Formula	Symmetry	Method	Result
AlBeO$_7$Sm$_3$	P6$_3$, No. 173	r²SCAN	ρ 6.53 g/cm^3; energy relative to competing phases 60 meV per atom
O$_8$PTaY$_2$	I$\bar{4}$m2, No. 119	r²SCAN	formation energy -3.34 eV per atom